Computed values

PET-OMat-S (machine-learned potential) run on Mg3PtSe2Te2 in Pmmm (remark: without LO-TO splitting) finished: highest zone-center phonon frequency = 267 cm-1